Simulation summary

[r2SCAN with spin-orbit coupling] Pb₆Te₅ [C2/m]: E_inv (r2SCAN, negative for inverted bands) = -0.27 eV
[r2SCAN with spin-orbit coupling] SbAs₃Te₆ [P2₁/m]: E_inv (r2SCAN, negative for inverted bands) = 0.48 eV
[r2SCAN with spin-orbit coupling] BiSe₂ [C2/m]: E_inv (r2SCAN, negative for inverted bands) = 0.67 eV
[r2SCAN with spin-orbit coupling] MgNb₂N₃ [P6₃/mcm]: E_inv (r2SCAN, negative for inverted bands) = -0.35 eV
[r2SCAN with spin-orbit coupling] In₈BiAs₇ [F4̄3m]: E_inv (r2SCAN, negative for inverted bands) = -0.58 eV
[r2SCAN with spin-orbit coupling] Ga2GeTe [I-42d]: E_inv (r2SCAN, negative for inverted bands) = 0.68 eV
[r2SCAN with spin-orbit coupling] In₄Sb₃As [P4̄3m]: E_inv (r2SCAN, negative for inverted bands) = -0.22 eV
[r2SCAN with spin-orbit coupling] MgTa₂N₃ [P6₃/mcm]: E_inv (r2SCAN, negative for inverted bands) = -0.28 eV